| Formula | Case | Method | Remark | ⁷¹Ga C_Q [MHz] |
|---|---|---|---|---|
| low-density a-InGaZnO₄ model with ρ = 5.53 g·cm⁻³ | Ga atom (bonded to 4 O; 3.60 Å from the defect) at an O vacancy (charge +2; the missing O was bonded to 2 In and 2 Zn; nearest metals In at 2.0 Å, Zn at 2.5 Å, In at 2.6 Å, Zn at 3.1 Å and Zn at 3.3 Å) | LAK on r²SCAN geometries | such values missed their lab check; a learned potential made the glass; includes a lasting rearrangement of the glass | 17.8 |